First-principles data

monoclinic Hf3Zr2CrN6 (space group P2/m, No. 10), -1% uniaxial strain along [100] by DFT-PBEsol => volume 11 Å³ per atom
Ti4InN2S (space group P-6m2), +1.2% biaxial strain in the (11-20) plane by DFT-PBEsol => electronic DOS in a window of about ±0.2 eV centered on the Fermi energy 0.521 states/eV per atom, strain energy Es 4.014 meV per atom, half-trace of the in-plane stress tensor (compression negative) 4.030 GPa